Computed values

crystal	space group	system	functional	remark	result
HfZrO4	Cmmm	B on O's site, on the 4j site with 2 Hf + 1 Zr neighbours at a mean 2.10 Å	HSE06	an unsure finite-size correction; the host's gap may be too narrow	(5+/3+) charge transition level above the VBM 3.15 eV; (5+/3+) charge transition level below the CBM 2.17 eV
reaction IrCp(CO)2(g) + 5/8 N2H4(g) → Ir(s) + 3/4 CpH(g) + 5/4 HCN(g) + 2 CO(g) + 7/8 H2(g)	-	-	r²SCAN+rVV10//rev-vdW-DF2	this method missed its lab check, putting depositions too far uphill	ΔEel for the reaction 2.79 eV; Gibbs reaction energy at 200 °C, all gases at 1 bar each 0.13 eV; Gibbs reaction energy at 300 °C, all gases at 1 bar each -0.33 eV; Gibbs reaction energy at 400 °C, all gases at 1 bar each -0.80 eV
the gas-phase reaction SiI2(CH3)2 → SiI(CH3)2 + I	-	-	optB88-vdW//PBE0-D3(BJ)	-	ΔHr(T = 298 K) 299.9 kJ/mol
amorphous Al₂O₃ with 7.2 OH/nm²	-	reaction [C8H17S]* + MoO2Cl2 → Cl* + [C8H17S]MoO2Cl at a full inhibitor layer of 1-octanethiol (bound by OctSH + OH* → C8H17S* + H2O; 4.5 per nm²), supercell area 1.11 nm², p_gas = 10 Pa	transition-state theory on optB88-vdW//r²SCAN+rVV10	not checked against measurements; one patch of a glass that a learned potential made; the slab has a lower form; with estimated vibrations	activation energy from the local Arrhenius slope for gaseous product desorption at 400 °C 1.44 eV; lg(k_des/s⁻¹) for gaseous product desorption, T = 400 °C 8.6
non-crystalline In-Ga oxide of metal composition In:Ga = 3:1	-	In atom (bonded to 6 O; 3.64 Å from the defect) at an O vacancy (charge +2; the missing O was bonded to 3 In and 1 Ga; nearest metals Ga at 1.9 Å, In at 2.3 Å, In at 2.5 Å, In at 2.5 Å and In at 3.4 Å)	r2SCAN	not checked against measurements; a learned potential made the glass; includes a lasting rearrangement of the glass; without the cell's charged background, about 0.2 eV higher per unit of positive charge; with the core hole its sign may differ	initial-state In 1s core-level binding energy shift relative to the In average in the defect-free film -0.31 eV; initial-state indium 1s core-electron binding energy minus that of the same atom without the defect -0.39 eV
Co(0001), with a full layer of H in fcc hollows	-	reaction SiMe3(NMe2) → C5H14NSi* + H* (by C-H scission; SiMe3(NMe2) = (dimethylamino)trimethylsilane), 0.84 nm² cell, gas at 10 Pa	transition-state theory on r²SCAN+rVV10	this method missed its lab check on sticking probabilities; another reaction may be faster; assumes that the H is carried off; its electronic state is in doubt	log10 of the site-normalised net rate (s⁻¹) at 150 °C, parallel reactions not considered -16.0; log10 of the site-normalised net rate (s⁻¹) at 250 °C, parallel reactions not considered -12.9; log10 of the site-normalised net rate (s⁻¹) at 350 °C, parallel reactions not considered -10.8; log10 of the site-normalised net rate (s⁻¹) at 450 °C, parallel reactions not considered -9.3
Ru	P63/mmc	free-standing 0.7 nm thick (10-10) film, 6 atomic layers, both faces Ru-terminated and cut 0.78 Å above the next layer, with 8.7 F atoms/nm² adsorbed in an ordered layer on the top face	PBEsol on rescaled r²SCAN geometries	this method missed its lab check on elements' work functions	(Φ_top + Φ_bottom)/2 6.04 eV
a parallel bilayer of MoSe2 sliding from AbA BcB to AbA CaC stacking	-	sites lettered from the bottom, anions in capitals	LDA	the same calculation in r2SCAN+rVV10 missed its lab check	width of a shear domain wall in the Frenkel–Kontorova model 3.47 nm
Si₂CN₄	Aea2	In_{Si}	HSE06	the host's gap may be too narrow; not checked against measurements	acceptor ionization energy (0/-) 0.67 eV; (0/-) charge transition level below the CBM 5.14 eV
aqueous reaction HF + H15FOSi10 (SMILES O[Si]1(F)[SiH]2[SiH2][SiH]3[SiH2][SiH]([SiH2]2)[SiH2][SiH]1[SiH2]3) → H16F2OSi10 (SMILES O[Si](F)(F)[SiH]1[SiH2][SiH]2[SiH2][SiH2][SiH2][SiH]([SiH2]2)[SiH2]1)	-	1 molar in pure water, molecules treated as undissociated, explicit solvent omitted	ωB97M-V/SMD//B3LYP-D4	checked against only a few measurements; the continuum hydrates HF too weakly	ΔG_rxn at 25 °C -111.5 kJ/mol; electronic energy of reaction -142.2 kJ/mol
gas-phase protolysis Pt(MeCp)(CH3)3 + HCOOH → Pt(HCOO)(CH3)3 + MeCpH	-	MeCpH: 1-methylcyclopentadiene	PBE0-D3(BJ)//ωB97X-D3(BJ)	the same calculation in ωB97M-V missed its lab check on activation energies	activation enthalpy at 298 K relative to the separated reactants on the singlet surface 58.4 kJ/mol
H-covered Ge(001)-2×1	-	reaction SiH4(g) + H* → SiH3* + H2(g) (exchange with a surface group; the molecule's Si atom gives one of its own H atoms to the leaving group, and takes the surface's) at a surface Ge atom, 2.56 nm² cell	transition-state theory on rev-vdW-DF2//r²SCAN+rVV10	not checked against measurements	log10 of the number of barrier crossings per second per free site from the gas at 1 Torr, 300 °C -13.0; log10 of the number of barrier crossings per second per free site from the gas at 1 Torr, 400 °C -10.2; log10 of the number of barrier crossings per second per free site from the gas at 1 Torr, 500 °C -8.1; log10 of the surface reaction rate constant in s⁻¹, starting from the adsorbed state, at 300 °C -5.4